Al(CH3)F2 adsorbed on Ru(0001) was studied in optB88-vdW//rev-vdW-DF2 (remark: the same calculation in rev-vdW-DF2 missed its lab check; some starts fell apart, so it may be short-lived), where its E_ad (negative = bound) equals -1.45 eV and its formation energy relative to Al(s), CH4(g), HF(g) and H2(g) equals -3.80 eV.
A P interstitial in Cu (#225) was studied in PBEsol + defect scattering theory (remark: a host atom left its site as it relaxed), where its dρ_0/dc (c → 0) equals 9.13 μΩ cm per at.%.
the CH2CCCHCHCH + O → CH2CCCHCHC + OH reaction with all species adsorbed on Rh(211) was studied in optB88-vdW//rev-vdW-DF2 (remark: the same calculation in rev-vdW-DF2 missed its lab check), where its reaction barrier referenced to the separately adsorbed reactants equals 1.23 eV.
Within rev-vdW-DF2, the reaction CH3C(CH2)O* → CH3CCH2* + O* on Mo(110) is found to have a length of the breaking C-O bond in the transition state of 1.82 Å, a ν_imag of the transition state (magnitude, slab frozen) of 539 cm⁻¹, a q_Bader(ads) at the TS of -1.42 e and an E_ZPE(TS) − E_ZPE(IS) of -0.09 eV.
Within DFT (r2SCAN), a H interstitial in beta-Si3N4 (net spin 0 μB at charge +1 and 1 μB at charge 0, in a metastable form at charge 0) (remark: one charge is never the lowest (negative U); such values missed their lab check) is found to have an E_rel (q = +1, from the q = 0 geometry) of 1.82 eV, a Huang-Rhys parameter for charge state +1, from the relaxed geometry of charge state 0 of 30, a ħΩ (charge +1, +1/0 configuration coordinate) of 57 meV, a ħΩ (charge 0, +1/0 configuration coordinate) of 49 meV and a photoluminescence linewidth at 0 K for recombination of a valence-band hole with the defect in charge state 0 of 0.86 eV.
Within transition-state theory on optB88-vdW//r2SCAN+rVV10 (no better than guessing on published processes), the initial uptake of (benzene)(1,3-cyclohexadiene)ruthenium with no inhibitor on clean Pt(111) compared with amorphous SiO2 with an OH density of 4.1 nm⁻² (precursor at 10 Pa) (remark: r2SCAN+rVV10 missed its lab check on sticking probabilities; first steps on ideal surfaces, not a film's selectivity; one patch of a glass that a learned potential made; the limits are for a further step that takes 1 s or no time; the slab has a lower form; this approach missed its lab check on selectivity; uptake on SiO2 may be too low) is found to have a lower bound on the orders of magnitude by which uptake is faster on Pt(111) than on SiO2 at 150 °C of 0.0, a lower bound on the orders of magnitude by which uptake is faster on Pt(111) than on SiO2 at 250 °C of 0.6, a lower bound on the orders of magnitude by which uptake is faster on Pt(111) than on SiO2 at 350 °C of 1.3, an upper limit of log10 of the uptake rate on Pt(111) over that on SiO2 at 150 °C of 1.1, an upper limit of log10 of the uptake rate on Pt(111) over that on SiO2 at 250 °C of 4.5 and an upper limit of log10 of the uptake rate on Pt(111) over that on SiO2 at 350 °C of 6.8.
the surface step NH2* + O* → NH* + OH* on the Co/Si-terminated (110) face of CoSi2 was studied in RPBE//rev-vdW-DF2, where its reaction barrier referenced to the separately adsorbed reactants equals 0.77 eV.
Within B2GP-PLYP-D3(BJ)//ωB97X-D3(BJ), the gas-phase dissociation Ta(O)H → TaO + H (remark: not checked against measurements; a ground state's spin is unsure) is found to have a D_0 of 2.39 eV.
thermal ALD of MoSi2 on Si-terminated tetragonal MoSi2(112) from Mo(N(CH3)2)4, then Si2H6 (doses: 10 Pa for 2 s then 100 Pa for 10 s, with 5 s purges) was studied in a mean-field microkinetic model on optB88-vdW//rev-vdW-DF2 (worse than guessing on published processes) (remark: this model missed its lab check; growth from the precursor alone may be false; the model has no sink for the precursor's carbon, so any that stays limits growth; saturation is unsure, as dense layers rebuild the surface; unlimited, CVD-like growth from an endless supply of gas, with solid Si3N4 favoured), where its net Mo deposition per ALD cycle at 200 °C equals 2.0 atoms/nm², its net Si deposition per ALD cycle at 200 °C equals 4.1 atoms/nm², its net Mo deposition per ALD cycle at 300 °C equals 75 atoms/nm² and its net Si deposition per ALD cycle at 300 °C equals 150 atoms/nm².
Within CCSD(T)//PBE0-D3(BJ), the gas-phase reaction GaCl2(NCO) → GaCl2 + NCO (remark: not checked against measurements) is found to have a BDE_298 of 407.6 kJ mol⁻¹.
Within HSE06-D3//r2SCAN+rVV10, CO2 on the Si(100)-(2×1):Cl surface, one Cl on every dimer atom (coverage 0.85 per nm², intact) (remark: not checked against measurements) is found to have an energy of adsorption, negative when adsorption is favorable of -0.15 eV.
the aqueous cleavage of the Zn-O bond of Zn(OH)(H2O)2-OIn(OH)2(H2O) (a cluster model of an oxide of In, Ga, Zn or Sn, such as IGZO or ITO) by H2O2 (keeping its O-O bond) (3 further explicit waters, etchant at 1 mol/L, a path on which the metal first binds the new group) was studied in ωB97M-V/C-PCM//B3LYP-D4 (remark: this method missed its lab check; the metal has fewer neighbors than in many solids, so may react far more easily than its film; the metal may hold too few waters; ωB97M-V's barriers on metals are below measured ones; forms with a further bridge, which can be much lower, were left out), where its Gibbs energy of activation at 25 °C taken as the largest increase from the reactants or any preceding minimum equals 35.9 kJ mol⁻¹ and its decadic logarithm of the Eyring–Polanyi rate per bond in s⁻¹ at 25 °C with etchant at 1 mol dm⁻³ equals 6.5.
Within r2SCAN-D4//PBE0-D3(BJ), the gas-phase reaction Cd(NMe2)2 → CdH(NMe2) + MeN=CH2 (remark: not checked against measurements) is found to have a ΔH‡_298K for a single step of 159.6 kJ mol⁻¹.
Within LAK on r2SCAN geometries, an O atom (bonded to 4 In; 3.56 Å from the defect) at interstitial H (charge -1; as a hydroxyl; nearest metals Zn at 2.4 Å, Ga at 2.4 Å, Ga at 2.5 Å, Ga at 2.6 Å and In at 2.7 Å) in reduced-density amorphous InGaZnO4 (ρ = 5.53 g cm⁻³) (remark: such values missed their lab check; a learned potential made the glass; metals trap two of the electrons, and in HSE06 such forms are almost never as stable as charge +1; includes a lasting rearrangement of the glass) is found to have an electric quadrupole coupling constant C_Q of the O-17 nucleus of -1.36 MHz.
Within hybrid DFT (HSE06), LaRhIn2 (Cmcm) (r2SCAN structure, axes a < c < b) is found to have a ballistic conductance per unit area across the (001) plane of 0.403 ×10¹⁵ S/m², a ballistic conductance per unit area across the (100) plane of 0.335 ×10¹⁵ S/m², a ballistic conductance per unit area across the (010) plane of 0.324 ×10¹⁵ S/m², a ballistic conductance per unit area across the (110) plane of 0.344 ×10¹⁵ S/m², a ballistic conductance per unit area across the (101) plane of 0.361 ×10¹⁵ S/m² and a ballistic conductance per unit area across the (011) plane of 0.391 ×10¹⁵ S/m².
ZnO:Be (16.7 cat%), layered hexagonal structure with the layers fixed flat (stress-free, one quasi-random Zn40Be8O48 cell) was studied in r2SCAN+rVV10, where its average AIM (Bader) charge of Zn equals 1.31 e, its average AIM (Bader) charge of Be equals 1.77 e and its average AIM (Bader) charge of O equals -1.38 e.